Calculated properties

PET-OMAD-S (machine-learned potential) predicts that Rb5NaSe3 (P-62m) has an enthalpy of formation of -0.91 eV atom⁻¹.